Os on Si's site in alpha-quartz SiO2 (P3221) (charge +1, spin 1/2, about C2 symmetry, nucleus: O with 1 Si at 1.67 Å and 1 Os at 1.80 Å, 1.8 Å from the atom with the most spin, mean of 2 alike) was studied in PBEsol on HSE06 geometries, where its ¹⁷O A_iso equals -0.43 MHz, its A_dip(¹⁷O) (A∥ = A_iso + 2A_dip) equals -14.0 MHz, its ¹⁷O C_Q equals -4.83 MHz and its local spin population from Voronoi analysis equals 0.084 electrons.